Computed values

Be2Mg2ZnO5 (Imm2) by PBE+U (remark: doubtful: it includes the strain energy of another functional's geometry) => enthalpy of mixing ΔH_mix from the Imm2 end members Be2Zn3O5 and Be2Mg3O5 -5.384 meV per atom